Relaxed structures from a DFT study of these cases:
- an O vacancy with added F near the interface of HfO2/SiO2 on Si(001) (model 2)
- an O vacancy near the interface of HfO2/SiO2 on Si(001) (model 2)

They can include metastable forms and reference structures, such as a clean host or a free molecule. Learned potentials proposed many of the starting structures, and made any amorphous part.

A periodic cell (FH4Hf33O129Si122, net moment 1 μB), relaxed in r2SCAN:
289
Lattice="10.8885 0 0 0 10.8885 0 -0.2638 -0.329 39.0348" pbc="T T T"
O 7.954 7.991 0.192
O 2.747 8.073 0.247
O 2.668 2.581 0.346
Si 7.358 1.633 0.635
Si 1.657 6.897 0.587
Si 9.026 9.18 0.555
Si 1.576 1.43 0.733
Si 8.976 3.444 0.719
Si 6.841 6.886 0.675
Si 3.849 9.194 0.736
Si 3.749 3.717 0.793
Si 10.782 8.028 1.731
Si 5.467 2.529 1.852
Si 8.03 5.244 1.907
Si 10.774 2.538 1.958
Si 2.674 10.733 2.036
Si 8.098 10.764 2.039
Si 2.623 5.319 2.064
Si 5.372 8.038 2.08
Si 9.466 6.644 3.199
Si 4.095 1.211 3.311
Si 1.212 3.949 3.342
Si 6.698 3.923 3.323
Si 1.222 9.344 3.262
Si 9.522 1.155 3.39
Si 4.026 6.635 3.403
Si 6.703 9.441 3.399
Si 2.668 2.583 4.636
Si 8.119 8.011 4.63
Si 8.101 2.561 4.664
Si 5.369 5.259 4.731
Si 10.766 5.321 4.68
Si 2.607 8.015 4.664
Si 10.846 10.684 4.729
Si 5.352 10.762 4.765
Si 1.332 1.2 6.024
Si 9.433 3.935 6.043
Si 1.268 6.656 6.04
Si 6.753 6.653 6.024
Si 6.746 1.231 6.07
Si 3.993 3.919 6.074
Si 9.452 9.347 6.063
Si 3.965 9.369 6.055
Si 5.385 2.58 7.431
Si 10.834 2.565 7.368
Si 2.631 5.303 7.408
Si 8.086 5.297 7.409
Si 5.358 7.999 7.381
Si 10.816 7.999 7.423
Si 2.642 10.737 7.428
Si 8.088 10.731 7.41
Si 9.466 1.217 8.746
Si 4.026 1.2 8.763
Si 1.282 3.929 8.758
Si 6.742 3.955 8.797
Si 9.448 6.643 8.773
Si 3.999 6.657 8.78
Si 1.278 9.368 8.787
Si 6.72 9.351 8.752
Si 2.673 2.578 10.089
Si 8.153 2.609 10.13
Si 5.361 5.303 10.145
Si 10.797 5.276 10.119
Si 8.081 7.999 10.12
Si 5.372 10.714 10.107
Si 10.765 10.706 10.115
Si 2.652 8.029 10.158
Si 1.277 1.2 11.375
Si 6.777 1.195 11.396
Si 4.025 3.912 11.494
Si 1.241 6.644 11.471
Si 6.728 6.664 11.511
Si 4.027 9.397 11.525
Si 9.402 9.355 11.519
Si 9.49 3.967 11.575
Si 2.594 -0.097 12.77
Si 5.444 2.502 12.768
Si 0.038 2.555 12.811
Si 2.628 5.289 12.787
Si 8.037 10.755 12.846
Si 8.069 5.311 12.924
Si 10.748 7.973 12.861
Si 5.425 8.06 12.88
Si 9.531 1.187 14.111
Si 3.978 1.257 14.112
Si 4.013 6.646 14.107
Si 1.267 9.379 14.107
Si 1.452 3.827 14.229
Si 6.721 3.854 14.237
Si 6.662 9.508 14.338
Si 9.318 6.742 14.355
Si 10.642 5.033 15.244
Si 4.969 4.931 15.348
Si 3.434 3.133 15.428
Si 2.803 8.177 15.374
Si 8.29 2.579 15.486
Si 10.664 10.547 15.464
Si 4.862 10.536 15.556
Si 8.282 8.505 15.701
F 9.431 3.842 15.972
O 3.858 9.294 15.958
O 9.531 9.505 16.065
H 0.423 0.312 16.635
O 2.044 7.441 16.619
O 0.364 5.335 16.706
H 5.324 5.294 16.751
O 5.058 0.408 17.002
O 8.068 1.933 16.956
O 3.797 2.73 17.012
O 7.558 8.322 17.181
Si 1.147 6.465 17.52
Si 4.642 1.691 17.917
O -0.011 7.344 18.216
Si 7.599 1.462 18.454
O 2.099 5.624 18.534
O 7.558 10.716 18.495
O 6.084 2.079 18.606
Si 7.564 9.1 18.61
O 3.861 7.439 19.08
O 3.587 1.497 19.163
O 8.88 8.62 19.434
O 4.151 9.965 19.412
O 6.309 8.53 19.499
O 8.646 2.032 19.552
Si 10.324 7.901 19.617
Si 3.044 6.185 19.709
Si 4.736 8.542 19.881
Si 3.623 0.332 20.252
O 4.159 5.172 20.258
O 0.564 8.776 20.305
O 10.458 3.813 20.576
O 9.941 6.595 20.571
Si 9.642 2.405 20.818
O 6.769 5.797 20.782
O 1.998 6.566 20.919
O 2.212 -0.116 20.962
O 10.722 1.157 21.007
Si 5.397 5.119 21.299
O 4.245 8.367 21.437
O 4.569 0.686 21.499
O 5.548 3.567 21.686
Hf 8.249 6.701 21.719
Hf 1.94 8.513 21.74
O 6.979 10.472 21.718
Hf 0.244 5.252 21.836
Si 1.004 0.55 21.937
O 8.763 2.457 22.189
O 9.11 8.639 22.234
Si 5.691 0.225 22.523
O 6.824 7.969 22.655
Si 7.713 9.367 22.667
O 0.662 10.023 22.706
O 9.194 5.444 22.833
O 5.067 5.77 22.808
O 1.655 1.589 22.942
O 0.562 7.369 22.99
O 0.001 3.718 23.069
O 2.039 5.036 23.139
O 6.091 1.497 23.46
O 2.916 8.207 23.545
Hf 5.405 3.519 23.626
Hf 4.919 7.725 23.636
O 5.397 9.992 23.692
Hf 9.12 3.34 23.931
Hf 1.626 3.205 24.135
Hf 10.36 8.88 24.057
O 8.16 10.08 24.051
O 3.682 2.785 24.317
O 7.198 3.994 24.277
Hf 1.952 6.575 24.486
O 8.942 7.741 25
Hf 6.698 0.375 25.227
O -0.121 2.424 25.219
O 3.814 6.542 25.184
O 8.271 1.863 25.27
O 6.146 7.504 25.297
O 0.639 5.233 25.355
O 0.085 10.271 25.434
O 0.652 7.841 25.636
O 5.212 4.342 25.867
O 9.095 4.488 25.925
O 5.835 1.928 26.145
Hf 9.963 6.346 26.134
O 2.058 3.359 26.152
Hf 9.81 0.84 26.291
Hf 3.915 2.684 26.43
Hf 7.171 3.588 26.399
O 5.723 10.011 26.446
Hf 7.478 8.546 26.483
O 8.222 10.47 26.538
Hf 5.162 6.257 26.758
Hf 0.231 3.716 27.033
O 3.311 0.888 27.195
Hf 1.222 9.456 27.172
O 3.098 8.722 27.283
O 6.849 5.224 27.529
O 8.945 7.536 27.503
O 9.726 2.335 27.686
O 0.05 0.058 27.895
O -0.157 5.563 27.874
O 6.228 7.751 27.866
Hf 4.515 10.068 28.141
O 3.813 6.108 28.238
O 7.24 2.784 28.302
O 3.855 3.381 28.337
O 1.116 2.693 28.523
O 0.748 8.058 28.505
O 6.46 10.066 29.095
Hf 2.832 1.723 29.153
Hf 2.725 7.615 29.243
O 2.354 10.216 29.179
Hf 9.92 7.125 29.307
O 4.636 0.824 29.375
Hf 10.48 1.377 29.451
Hf 7.165 4.48 29.524
O 8.604 0.719 29.616
Hf 6.609 1.256 29.563
O 8.876 5.431 29.743
O 4.416 8.567 29.666
Hf 6.368 8.078 29.924
Hf 4.103 4.662 30.002
O 5.9 5.985 29.992
O 8.51 8.379 30.102
O 5.665 3.158 30.265
O 1.427 1.237 30.518
O 2.689 5.957 30.503
O 2.9 3.169 30.819
O 10.486 10.418 30.792
O 10.462 2.841 31.041
O -0.168 6.443 31.01
O 1.857 8.206 31.049
Hf 1.62 10.175 31.181
Hf 8.508 10.283 31.241
O 7.846 3.802 31.373
O 7.026 1.091 31.5
Hf 9.693 4.715 31.573
O 6.747 9.201 31.678
Hf 1.359 2.701 32.028
O 3.372 10.406 32.042
O 4.93 4.693 32.14
Hf 1.556 6.521 32.242
Hf 6.153 2.848 32.323
O 0.804 4.577 32.477
O 5.413 7.382 32.549
O 1.108 0.711 32.915
O 4.727 1.582 32.915
Si 4.753 5.983 33.138
Si 6.176 8.709 33.125
O 8.847 10.33 33.213
Si 4.186 0.119 33.29
O 9.007 5.39 33.279
O 3.193 6.253 33.344
O 0.592 7.613 33.579
O 5.265 9.88 33.762
O 6.594 3.331 34.176
O 7.402 8.413 34.152
Si 1.657 0.906 34.428
O 1.584 2.606 34.375
O 5.621 5.764 34.472
O 3.143 0.328 34.556
Si 8.546 9.524 34.587
Si 9.252 5.154 34.847
O 10.195 3.818 34.994
Si 0.05 7.651 35.085
Si 6.413 4.551 35.197
O 9.916 8.905 35.214
Si 0.806 3.568 35.522
O 10.056 6.366 35.515
O 0.747 0.393 35.645
O 1.642 4.904 35.748
O 7.887 4.999 35.688
O 7.898 10.386 35.817
O 1.347 7.55 36.094
O 5.5 4.263 36.497
Si 1.943 6.173 36.735
O 0.737 2.667 36.861
O 3.561 6.185 36.918
Si 0.227 1.13 37.005
O 9.515 1.085 37.092
Si 8.346 -0.024 37.293
Si 4.693 5.19 37.543
O 7.118 0.675 38.115
O 1.162 5.887 38.144
O 8.992 9.645 38.171
O 0.851 0.458 38.328
H 9.09 3.503 38.369
O 5.763 6.065 38.384
O 3.936 4.12 38.463
H 4.218 9.46 38.565

A periodic cell (FH4Hf33O129Si122, net moment 1 μB), relaxed in r2SCAN:
289
Lattice="10.8885 0 0 0 10.8885 0 -0.2638 -0.329 39.0348" pbc="T T T"
O 7.959 8.005 0.178
O 2.753 8.082 0.236
O 2.673 2.589 0.338
Si 9.032 9.194 0.541
Si 7.364 1.649 0.622
Si 1.664 6.907 0.579
Si 1.581 1.439 0.726
Si 8.983 3.459 0.703
Si 6.846 6.898 0.658
Si 3.854 9.206 0.721
Si 3.75 3.729 0.785
Si 10.788 8.043 1.714
Si 5.473 2.545 1.837
Si 10.779 2.553 1.944
Si 8.037 5.258 1.89
Si 2.682 10.744 2.024
Si 8.104 10.779 2.024
Si 2.629 5.331 2.057
Si 5.378 8.052 2.063
Si 9.472 6.662 3.179
Si 1.227 9.357 3.246
Si 4.102 1.226 3.294
Si 6.704 3.938 3.307
Si 1.216 3.962 3.327
Si 9.527 1.17 3.376
Si 4.033 6.65 3.389
Si 6.709 9.456 3.38
Si 2.674 2.597 4.619
Si 8.107 2.577 4.648
Si 2.612 8.029 4.646
Si 8.125 8.027 4.611
Si 5.377 5.274 4.715
Si 10.775 5.341 4.657
Si 10.853 10.699 4.713
Si 5.359 10.778 4.745
Si 1.34 1.215 6.006
Si 9.445 3.957 6.014
Si 1.273 6.671 6.023
Si 6.761 6.67 6.005
Si 3.972 9.385 6.031
Si 9.457 9.362 6.045
Si 6.751 1.245 6.051
Si 3.998 3.934 6.056
Si -0.046 2.589 7.339
Si 5.391 2.594 7.411
Si 2.637 5.318 7.39
Si 8.104 5.317 7.382
Si 5.364 8.019 7.358
Si 10.822 8.016 7.406
Si 8.093 10.747 7.392
Si 2.652 10.751 7.407
Si 4.032 1.212 8.746
Si 9.472 1.246 8.713
Si 1.287 3.944 8.739
Si 6.721 9.368 8.736
Si 6.76 3.974 8.759
Si 4.005 6.679 8.754
Si 9.454 6.664 8.76
Si 1.285 9.387 8.765
Si 2.678 2.59 10.075
Si 8.154 2.623 10.109
Si 5.394 5.331 10.099
Si 10.805 5.295 10.105
Si 2.653 8.042 10.145
Si 8.085 8.024 10.113
Si 5.377 10.729 10.1
Si 10.778 10.748 10.079
Si 1.276 1.224 11.374
Si 6.786 1.208 11.39
Si 4.072 3.932 11.429
Si 1.251 6.655 11.465
Si 6.74 6.672 11.503
Si 4.029 9.409 11.518
Si 9.415 9.411 11.474
Si 9.487 3.981 11.551
Si 2.679 5.288 12.739
Si 2.584 -0.088 12.78
Si 5.458 2.53 12.754
Si 0.02 2.563 12.814
Si 10.737 8.014 12.824
Si 8.063 -0.095 12.852
Si 8.058 5.313 12.928
Si 5.427 8.062 12.887
Si 3.98 1.288 14.095
Si 4.001 6.65 14.116
Si 1.254 9.378 14.115
Si 9.517 1.239 14.156
Si 1.462 3.859 14.164
Si 6.732 3.842 14.254
Si 9.312 6.782 14.303
Si 6.678 9.524 14.325
Si 0.233 5.563 15.027
Si 4.977 4.937 15.344
Si 3.421 3.153 15.447
Si 2.788 8.18 15.403
Si 4.875 10.568 15.545
Si 10.664 10.571 15.469
Si 8.311 2.633 15.594
Si 8.284 8.515 15.713
O 3.874 9.318 15.89
F 9.257 3.82 16.135
O 9.529 9.52 16.058
H 0.437 0.311 16.645
O 0.476 5.417 16.633
H 5.294 5.281 16.761
O 2.123 7.547 16.756
O 7.963 1.791 16.943
O 5.034 0.418 17.003
O 3.783 2.736 17.024
O 7.559 8.326 17.189
Si 1.192 6.503 17.556
Si 4.619 1.688 17.934
O -0.014 7.328 18.238
Si 7.558 1.422 18.477
O 6.049 2.06 18.649
O 2.101 5.613 18.568
Si 7.551 9.068 18.64
O 7.509 10.679 18.571
O 3.86 7.419 19.118
O 3.551 1.47 19.164
O 4.173 9.95 19.432
O 6.306 8.473 19.524
O 8.871 8.587 19.454
O 8.628 2.008 19.551
Si 10.319 7.878 19.637
Si 3.047 6.163 19.744
Si 4.737 8.521 19.91
Si 3.617 0.312 20.262
O 4.158 5.142 20.277
O 0.555 8.754 20.328
O 10.445 3.785 20.585
O 9.938 6.572 20.591
Si 9.627 2.377 20.816
O 6.77 5.77 20.796
O 2.207 -0.146 20.97
O 10.713 1.13 21.006
O 2 6.546 20.951
Si 5.4 5.092 21.314
O 4.557 0.68 21.51
O 4.238 8.356 21.465
O 5.554 3.541 21.699
Hf 8.243 6.68 21.733
O 6.962 10.45 21.738
Hf 0.234 5.222 21.843
Hf 1.935 8.495 21.757
Si 0.995 0.527 21.938
O 8.756 2.425 22.193
O 9.095 8.626 22.253
Si 5.672 0.205 22.538
O 6.81 7.942 22.664
Si 7.692 9.342 22.686
O 0.653 10.005 22.718
O 9.186 5.418 22.843
O 5.062 5.743 22.822
O 1.65 1.569 22.938
O 0.553 7.346 23.002
O -0.009 3.691 23.079
O 2.03 5.007 23.15
O 6.077 1.475 23.475
Hf 5.399 3.504 23.637
Hf 4.905 7.709 23.648
O 2.901 8.186 23.563
O 5.369 9.97 23.702
Hf 9.11 3.309 23.935
Hf 1.615 3.177 24.141
Hf 10.358 8.851 24.063
O 8.12 10.041 24.084
O 3.676 2.767 24.328
O 7.193 3.972 24.285
Hf 1.944 6.547 24.496
O 8.934 7.71 24.999
Hf 6.686 0.364 25.242
O -0.127 2.395 25.225
O 3.804 6.522 25.197
O 8.265 1.841 25.281
O 6.133 7.497 25.303
O 0.63 5.206 25.365
O 0.07 10.239 25.444
O 0.642 7.81 25.643
O 5.209 4.343 25.87
O 9.086 4.462 25.932
Hf 9.955 6.321 26.14
O 5.826 1.927 26.152
O 2.049 3.336 26.16
Hf 9.808 0.817 26.304
Hf 3.917 2.701 26.431
Hf 7.167 3.578 26.407
Hf 7.489 8.535 26.471
O 5.711 10.01 26.461
O 8.217 10.459 26.559
Hf 5.156 6.261 26.772
Hf 0.221 3.695 27.038
Hf 1.209 9.412 27.18
O 3.33 0.922 27.257
O 3.103 8.738 27.255
O 6.838 5.211 27.542
O 8.946 7.522 27.504
O 9.729 2.31 27.699
O 0.069 0.042 27.903
O -0.18 5.531 27.88
O 6.249 7.744 27.863
Hf 4.499 10.081 28.151
O 7.234 2.77 28.31
O 3.87 3.444 28.337
O 3.821 6.153 28.267
O 1.115 2.702 28.541
O 0.74 7.999 28.497
O 6.468 10.082 29.091
Hf 2.879 1.824 29.179
O 2.329 10.048 29.205
Hf 9.923 7.096 29.312
Hf 2.719 7.674 29.282
O 4.612 0.806 29.438
Hf 10.505 1.359 29.459
Hf 7.165 4.465 29.53
O 8.611 0.737 29.647
Hf 6.603 1.245 29.58
O 4.448 8.577 29.673
O 8.875 5.409 29.757
Hf 6.395 8.088 29.906
Hf 4.123 4.732 30.016
O 5.926 5.997 30.007
O 8.537 8.388 30.097
O 5.651 3.166 30.271
O 1.486 1.223 30.506
O 2.708 5.997 30.538
O 2.901 3.226 30.823
O 10.499 10.438 30.802
O -0.163 6.409 31.016
O 10.485 2.819 31.054
O 1.821 8.196 31.096
Hf 1.629 10.165 31.198
Hf 8.521 10.282 31.246
O 7.846 3.776 31.378
O 7.003 1.081 31.518
Hf 9.695 4.688 31.584
O 6.767 9.179 31.681
Hf 1.378 2.698 32.035
O 4.94 4.72 32.148
O 3.379 10.366 32.069
Hf 6.138 2.849 32.324
Hf 1.548 6.504 32.27
O 0.801 4.558 32.502
O 5.374 7.409 32.599
O 1.126 0.715 32.92
O 4.677 1.604 32.892
Si 6.179 8.723 33.134
Si 4.744 5.993 33.166
O 8.861 10.327 33.217
Si 4.189 0.126 33.293
O 9.006 5.371 33.288
O 3.179 6.23 33.383
O 0.568 7.597 33.592
O 5.309 9.93 33.764
O 6.577 3.315 34.182
O 7.403 8.416 34.162
Si 1.67 0.907 34.435
O 1.599 2.606 34.383
O 5.629 5.76 34.488
O 3.155 0.327 34.569
Si 8.548 9.527 34.591
Si 9.252 5.14 34.857
O 10.203 3.81 35.004
Si 0.035 7.644 35.099
Si 6.411 4.536 35.203
O 9.91 8.903 35.232
Si 0.817 3.567 35.525
O 10.042 6.359 35.532
O 0.75 0.393 35.645
O 1.645 4.907 35.748
O 7.889 4.969 35.697
O 7.9 10.404 35.81
O 1.338 7.552 36.1
O 5.497 4.253 36.504
Si 1.946 6.177 36.731
O 0.752 2.668 36.866
O 3.565 6.196 36.907
Si 0.233 1.134 37.002
O 9.521 1.101 37.089
Si 8.349 -0.008 37.284
Si 4.694 5.199 37.534
O 7.12 0.691 38.104
O 1.171 5.886 38.143
O 8.996 9.661 38.16
O 0.853 0.458 38.326
H 9.098 3.518 38.353
O 5.769 6.076 38.369
O 3.928 4.142 38.461
H 4.219 9.473 38.549

A periodic cell (FH4Hf33O129Si122, charge -1), relaxed in r2SCAN:
289
Lattice="10.8885 0 0 0 10.8885 0 -0.2638 -0.329 39.0348" pbc="T T T"
O 7.947 7.984 0.164
O 2.741 8.062 0.224
O 2.657 2.571 0.324
Si 9.019 9.173 0.538
Si 7.346 1.627 0.622
Si 1.649 6.89 0.577
Si 1.568 1.421 0.726
Si 8.967 3.435 0.703
Si 6.838 6.879 0.66
Si 3.841 9.185 0.718
Si 3.737 3.708 0.778
Si 10.773 8.021 1.713
Si 5.456 2.524 1.833
Si 10.764 2.53 1.943
Si 8.024 5.237 1.89
Si 2.614 5.309 2.048
Si 2.669 10.722 2.02
Si 8.088 10.755 2.018
Si 5.364 8.03 2.06
Si 9.46 6.637 3.181
Si 1.214 9.335 3.243
Si 4.088 1.204 3.292
Si 1.203 3.94 3.325
Si 6.688 3.916 3.302
Si 9.511 1.143 3.37
Si 4.019 6.626 3.383
Si 6.696 9.431 3.378
Si 8.087 2.548 4.64
Si 2.659 2.573 4.617
Si 2.599 8.005 4.643
Si 8.111 8.001 4.611
Si 5.359 5.249 4.711
Si 10.759 5.313 4.66
Si 10.836 10.673 4.709
Si 5.347 10.754 4.741
Si 1.321 1.19 6.001
Si 9.422 3.921 6.01
Si 1.261 6.646 6.02
Si 6.745 6.642 6.001
Si 9.444 9.336 6.043
Si 3.959 9.362 6.027
Si 6.735 1.221 6.051
Si 3.982 3.909 6.054
Si 10.821 2.557 7.34
Si 5.369 2.565 7.412
Si 2.622 5.293 7.39
Si 8.076 5.276 7.376
Si 5.352 7.994 7.353
Si 10.807 7.986 7.404
Si 2.635 10.725 7.4
Si 8.081 10.724 7.388
Si 4.004 1.188 8.746
Si 9.459 1.21 8.724
Si 1.264 3.919 8.733
Si 9.435 6.618 8.741
Si 6.709 9.346 8.726
Si 6.732 3.938 8.768
Si 3.996 6.655 8.752
Si 1.276 9.359 8.761
Si 2.636 2.563 10.077
Si 8.136 2.591 10.113
Si 5.36 5.3 10.111
Si 10.779 5.26 10.105
Si 2.648 8.021 10.143
Si 8.067 7.97 10.083
Si 5.358 10.705 10.085
Si 10.772 10.703 10.088
Si 1.245 1.196 11.393
Si 6.759 1.177 11.38
Si 4.013 3.911 11.442
Si 1.235 6.63 11.449
Si 6.73 6.637 11.491
Si 9.407 9.326 11.451
Si 4.027 9.384 11.517
Si 9.469 3.952 11.56
Si 5.453 2.55 12.731
Si 2.607 -0.082 12.778
Si -0.039 2.506 12.845
Si 2.614 5.275 12.771
Si 10.76 7.98 12.839
Si 8.063 10.716 12.782
Si 8.04 5.294 12.929
Si 5.435 8.029 12.874
Si 9.36 1.218 14.145
Si 4.031 1.281 14.082
Si 4 6.629 14.098
Si 1.259 9.405 14.103
Si 1.392 3.832 14.199
Si 6.78 3.774 14.259
Si 9.345 6.732 14.32
Si 6.683 9.514 14.298
Si 4.995 4.892 15.29
Si 10.627 5.027 15.304
Si 3.421 3.121 15.429
Si 2.848 8.236 15.367
Si 10.609 10.596 15.413
Si 7.491 1.806 15.469
Si 4.98 10.615 15.531
Si 8.288 8.501 15.69
O 3.94 9.344 15.834
F 9.543 4.004 15.892
O 9.547 9.487 16.045
H 0.394 0.354 16.575
O 0.568 5.463 16.616
H 5.272 5.256 16.713
O 2.177 7.601 16.724
O 8.107 1.946 17.043
O 3.783 2.714 17.017
O 4.971 0.347 17.072
O 7.572 8.343 17.192
Si 1.245 6.57 17.511
Si 4.623 1.674 17.93
O 0.031 7.393 18.198
Si 7.592 1.466 18.486
O 2.12 5.687 18.568
Si 7.581 9.1 18.627
O 7.566 10.708 18.58
O 6.052 2.043 18.654
O 3.562 1.504 19.192
O 3.906 7.45 19.152
O 6.347 8.518 19.55
O 8.884 8.574 19.468
O 4.189 9.974 19.491
O 8.605 2.03 19.637
Si 10.362 7.909 19.603
Si 3.066 6.201 19.749
Si 4.782 8.552 19.94
Si 3.638 0.355 20.287
O 4.152 5.155 20.296
O 0.58 8.787 20.329
O 10.475 3.79 20.633
O 9.996 6.595 20.557
Si 9.64 2.384 20.846
O 6.763 5.817 20.777
O 2.232 -0.116 21.009
O 10.725 1.136 21.018
O 2.026 6.585 20.969
Si 5.412 5.117 21.307
O 4.567 0.725 21.547
O 4.289 8.371 21.501
Hf 8.262 6.749 21.649
O 5.588 3.571 21.706
Hf 0.241 5.266 21.837
Hf 1.956 8.531 21.76
O 6.985 10.501 21.761
Si 1.008 0.555 21.955
O 8.804 2.428 22.25
O 9.121 8.672 22.26
Si 5.695 0.255 22.558
O 6.838 7.98 22.661
Si 7.715 9.382 22.695
O 0.674 10.034 22.74
O 9.167 5.487 22.784
O 5.082 5.762 22.828
O 1.632 1.62 22.953
O 0.57 7.381 23.018
O -0.013 3.798 23.147
O 2.058 5.042 23.167
O 6.094 1.522 23.505
Hf 5.405 3.559 23.641
Hf 4.929 7.735 23.636
O 2.925 8.221 23.575
O 5.403 10.015 23.726
Hf 9.113 3.348 23.959
Hf 10.368 8.883 24.067
O 8.148 10.073 24.098
Hf 1.625 3.221 24.156
O 3.69 2.799 24.336
O 7.198 4.01 24.313
Hf 1.965 6.582 24.501
O 8.956 7.743 25.025
O -0.122 2.429 25.242
O 3.828 6.544 25.197
Hf 6.694 0.384 25.255
O 8.268 1.875 25.306
O 6.157 7.511 25.308
O 0.667 5.25 25.407
O 0.084 10.277 25.452
O 0.665 7.854 25.663
O 5.216 4.345 25.895
O 9.106 4.501 25.956
O 5.842 1.925 26.211
O 2.057 3.346 26.175
Hf 9.979 6.358 26.16
Hf 9.812 0.846 26.31
Hf 3.921 2.688 26.442
Hf 7.175 3.591 26.424
Hf 7.493 8.553 26.485
O 5.724 10.011 26.468
O 8.223 10.482 26.573
Hf 5.173 6.268 26.766
Hf 0.235 3.724 27.053
O 3.31 0.889 27.211
Hf 1.223 9.459 27.174
O 3.1 8.73 27.299
O 8.955 7.549 27.524
O 6.854 5.23 27.552
O 9.734 2.34 27.708
O 0.061 0.063 27.911
O -0.155 5.57 27.909
O 6.245 7.756 27.877
O 3.821 6.116 28.249
Hf 4.518 10.078 28.155
O 7.262 2.797 28.332
O 3.854 3.387 28.351
O 1.118 2.705 28.548
O 0.756 8.069 28.523
O 6.463 10.075 29.114
Hf 2.834 1.725 29.165
O 2.368 10.228 29.202
Hf 9.93 7.132 29.323
Hf 2.732 7.62 29.251
O 4.643 0.837 29.387
Hf 10.485 1.382 29.464
Hf 7.168 4.491 29.543
O 8.611 0.721 29.63
Hf 6.616 1.263 29.573
O 4.422 8.572 29.676
O 8.874 5.446 29.769
Hf 6.374 8.083 29.928
Hf 4.105 4.667 30.009
O 5.899 5.993 30.009
O 8.516 8.385 30.119
O 5.668 3.166 30.276
O 1.429 1.242 30.532
O 2.69 5.959 30.512
O 2.906 3.173 30.835
O 10.493 10.416 30.801
O -0.161 6.447 31.026
O 10.463 2.845 31.058
O 1.867 8.209 31.062
Hf 1.628 10.178 31.191
Hf 8.513 10.28 31.243
O 7.85 3.805 31.39
O 7.027 1.097 31.51
Hf 9.697 4.72 31.588
O 6.746 9.206 31.687
Hf 1.363 2.705 32.039
O 3.38 10.407 32.056
O 4.933 4.695 32.153
Hf 6.156 2.85 32.331
Hf 1.562 6.524 32.252
O 0.808 4.581 32.49
O 5.408 7.387 32.562
O 1.114 0.71 32.921
O 4.732 1.585 32.932
Si 4.756 5.985 33.149
Si 6.178 8.712 33.132
O 8.854 10.328 33.214
Si 4.192 0.121 33.304
O 9.006 5.4 33.29
O 3.196 6.253 33.359
O 0.591 7.615 33.584
O 5.271 9.882 33.777
O 6.609 3.333 34.181
O 7.407 8.409 34.152
Si 1.658 0.905 34.434
O 1.584 2.605 34.377
O 5.633 5.767 34.479
O 3.145 0.329 34.568
Si 8.549 9.523 34.587
Si 9.252 5.157 34.857
O 10.193 3.818 34.993
Si 0.052 7.652 35.091
Si 6.419 4.55 35.203
O 9.917 8.905 35.218
Si 0.804 3.568 35.523
O 10.058 6.368 35.525
O 0.741 0.391 35.643
O 1.64 4.905 35.739
O 7.89 5 35.701
O 7.892 10.389 35.806
O 1.351 7.552 36.093
O 5.495 4.25 36.49
Si 1.943 6.17 36.732
O 0.732 2.664 36.858
O 3.562 6.181 36.903
Si 0.219 1.127 37.003
O 9.507 1.087 37.078
Si 8.338 -0.024 37.285
Si 4.687 5.181 37.536
O 7.106 0.673 38.097
O 1.156 5.876 38.132
O 8.987 9.642 38.152
O 0.84 0.447 38.318
H 9.077 3.491 38.35
O 3.918 4.111 38.443
O 5.761 6.053 38.368
H 4.206 9.451 38.543
